DFT results

crystal; symmetry; method; modulus of elasticity in shear [GPa]; modulus of elasticity in tension [GPa]
rhombohedral bismuth gold sulfide (BiAu3S3); R3c, no. 161; DFT-r2SCAN; 14; 38
Na2LiRu2P2; I4/mmm; DFT-r2SCAN; 32; 76
orthorhombic tungsten rhenium boride (WRe2B6); Cmcm, no. 63; DFT-r2SCAN; 280; 660
tetragonal SrTeI; P4/nmm, no. 129; DFT-r2SCAN; 9; 25
hexagonal vanadium molybdenum nitride (VMoN2); P63/mmc, no. 194; DFT-r2SCAN; 275.3; 660
orthorhombic intermetallic EuRhIn; Pnma, no. 62; DFT-r2SCAN; 25; 68
trigonal cadmium metaarsenate; P-31m, no. 162; r²SCAN+rVV10; 72; 188
orthorhombic NiGeS; Pca21, no. 29; r²SCAN+rVV10; 88; 216